monoclinic InGaO<sub>3</sub> (space group C2/m)
functional: GGA-PBEsol
average distance from Ga to its 4 nearest neighbors: 1.862 Å